We ran r2SCAN+rVV10 on RbLiPaBr6 in P-31c and found that its splitting between the top valence band and the next same-spin band is 0.00 eV and its absolute energy difference between the majority- and minority-spin VBMs is 2.44 eV.
We ran r2SCAN meta-GGA on RuGdSr₂O₆ in C2/m, monoclinic and found that its splitting between the top valence band and the next same-spin band is 0.09 eV.
When UPb₂Rb₃S₆ in C2/m, monoclinic is calculated with r2SCAN+rVV10, the splitting between the top valence band and the next same-spin band is 0.08 eV and the absolute energy difference between the majority- and minority-spin VBMs is 0.11 eV.
We ran r2SCAN+rVV10 on HfNpSe₄ in Imma, orthorhombic and found that its splitting between the top valence band and the next same-spin band is 0.04 eV.
We ran r2SCAN meta-GGA on Np₂Sr₃BaN₆ in C2/m, monoclinic and found that its splitting between the top valence band and the next same-spin band is 0.34 eV.
We ran r2SCAN meta-GGA on TiCoCuSn in F-43m and found that its splitting between the top valence band and the next same-spin band is 0.43 eV.
We ran r2SCAN+rVV10 on RbMnAs in P4/nmm and found that its splitting between the top valence band and the next same-spin band is 0.00 eV.
When Pt₃U₃Sb₄ in I-43d, cubic is calculated with r2SCAN meta-GGA, the splitting between the top valence band and the next same-spin band is 0.07 eV.
We ran r2SCAN+U+rVV10 on PbInCrCl6 in P312 and found that its splitting between the top valence band and the next same-spin band is 0.08 eV.
We ran r2SCAN+U on Sc₃MnO₇ in P2₁, monoclinic and found that its splitting between the top valence band and the next same-spin band is 0.00 eV.
When BaMnO2 in Pnma is calculated with r2SCAN+U, the splitting between the top valence band and the next same-spin band is 0.00 eV.
We ran r2SCAN meta-GGA on RhCsTeO₆ in P312, trigonal and found that its splitting between the top valence band and the next same-spin band is 0.31 eV.